Calculated properties

Q: What does TASK give for an O vacancy near the SiO₂/Si₀.₇₅Ge₀.₂₅(110) interface, Si₀.₇₅Ge₀.₂₅ coherently strained to Si (3.4 Å into the amorphous SiO2 from interface 2, at a site bonded to 2 Si) (remark: one site in one model; shallow levels aren't counted)?
A: The equilibrium defect charge state across the full band gap of Si₀.₇₅Ge₀.₂₅ is 0.00 e.

Q: What does HSE06 give for In on Si's site near the interface of pseudomorphic Si0.75Ge0.25 on Si(001) (2.1 Å into the Si0.75Ge0.25 from interface 1, at a site bonded to 4 Si) (remark: one site in one model; shallow levels aren't counted)?
A: The equilibrium defect charge state across the full band gap of Si₀.₇₅Ge₀.₂₅ is -1 e.

Q: What does TASK give for the oxygen interstitial (O_i) in the vicinity of the interface between HfO₂/SiO₂ and Si₀.₇₅Ge₀.₂₅(001) coherently strained to silicon (0.0 Å into the Si0.75Ge0.25 from interface 1, the upper (001) face of Si0.75Ge0.25 against SiO2, bonded to 2 Si at charge 0, bonded to 2 Si at charge -2) (remark: one site in one model; shallow levels aren't counted; the defect moves or rebonds away from this site)?
A: The equilibrium defect charge state across the full band gap of Si₀.₇₅Ge₀.₂₅ is 0.00 e.